Simulation summary

When orthorhombic VCsSi2O6 in Pmn2_1, No. 31 is calculated with PBE+U, the average volume per atom is 16.0 Å³/atom.
We ran PBE on hexagonal NbTaP2 in P-6m2, No. 187 and found that its density of states within about 0.2 eV of the Fermi energy is 0.183 states/eV per atom, its average electron speed at the Fermi level is 3.354 10⁵ m/s, its Voigt–Reuss–Hill shear modulus is 120.5 GPa, its polycrystalline Young's modulus (Hill) is 299.3 GPa, its second-order elastic constant C11 is 278.3 GPa and its second-order elastic constant C12 is 112.5 GPa.
When a sheet of MoTiSe3Te (on the lattice of ZrTiSe3Te) is calculated with PBEsol (remark: doubtful), the E_vac − E_F is 5.06 eV.
We ran PBE+D3(BJ) on Al2SeS in P3m1 (+1.6% biaxial strain in the (0001) plane) and found that its average volume per atom is 23.4 Å³/atom.
We ran PBEsol on tetragonal AlScN2 in I4_1/amd, No. 141 and found that its average volume per atom is 9.9 Å³/atom.
When rhombohedral Si3C in R3m, No. 160 (-1% uniaxial strain along [0001]) is calculated with PBEsol, the density of states within about 0.2 eV of the Fermi energy is 0.219 states/eV per atom and the average electron speed at the Fermi level is 7.967 10⁵ m/s.
When rhombohedral NbSbF in R3m, No. 160 is calculated with PBE+D3(BJ), the computed energy gap is 0.00 eV.
We ran PBEsol on tetragonal Nb2SrLi2Se7 in I4/mmm, No. 139 and found that its average volume per atom is 22.4 Å³/atom.
We ran PBEsol on rhombohedral Al3NiCo in R3m, No. 160 (-2% biaxial strain in the (0001) plane) and found that its a is 2.673 Å, its unit cell dimension c is 31.61 Å, its calculated density is 5.058 g/cc, its average nearest-neighbor distance is 2.491 Å, its minimum first-shell distance around Co is 2.447 Å and its longest Co–neighbour distance in the first coordination sphere is 2.673 Å.
When Si6C in R3m (-1.5% uniaxial strain along [11-20]) is calculated with PET-OMat-S (machine-learned potential), the average volume per atom is 17.2 Å³/atom.
We ran LDA on LiNbO2 in P63/mmc (+3% biaxial strain in the (0001) plane, other dimensions held) and found that its computed energy gap is 1.47 eV.
When hexagonal RuCo2PdGe2 in P-6m2, No. 187 is calculated with PBEsol, the density of states within about 0.2 eV of the Fermi energy is 1.314 states/eV per atom, the spin polarization around the Fermi energy is -49.08 % and the maximum atom-resolved spin moment is 1.094 μB.